DFT results

We ran r²SCAN+D3(BJ)-ATM on the (10-11) surface of V4C3 (space group R-3m) (10.0 Å film) and found that its near-Fermi-level density of states (DOS, window half-width ≈ 0.2 eV) is 0.533 states/eV per atom.